Crystal, Symmetry, System, Theory, Result
FeTeCl7, P1, P = 4 GPa, HSE06+D3(BJ), magnetic moment 0.56 Bohr magnetons per atom
ordered In0.5Ga0.5P0.5Sb0.5, P2221, "(001) biaxial strain, ε = +1%", r2SCAN meta-GGA, strain energy per atom 1.467 meV atom⁻¹; ⟨σ∥⟩ (tension positive) 0.868 GPa